Calculated properties

With r2SCAN, we obtain for silicon on the tin site in delta-AuSn [P6$_{3}$/mmc] (6.25% Si) a lattice constant a of 4.329 Å, a lattice constant c of 5.589 Å, a mean distance from the doped site to its 6 nearest neighbours of 2.681 Å and a change in volume per atom of -1.399 %.